First-principles data

Gd2NBr2 [R-3m] by r²SCAN+rVV10 => formation energy -1.90 eV per atom